Calculated properties

* 0.5 µm, 1×10¹⁵ cm⁻³ doped AlGaAs2 layer: PBE bands matched to HSE06, with golden-rule ionisation and PBE phonon scattering in an energy-diffusion equation electric field at αp = 10⁴ cm⁻¹ 0.412 MV/cm